Simulation summary

DFT-r2SCAN predicts that NaAcPb2S4 in I4/mmm has an atomic volume of 26.8 Å³ per atom. DFT-HSE06 predicts that Ba2Sr3CaO6 in C2 has an atomic volume of 17.9 Å³ per atom. HSE06+D3 gives MoWS2Te2 in P2/m, #10 an atomic volume of 21.1 Å³ per atom. DFT-PBEsol gives VTaLi2S4 in Amm2, #38 (remark: doubtful: it relaxed to a cell whose proportions differ from the given one's by over 8%) an atomic volume of 14.6 Å³ per atom.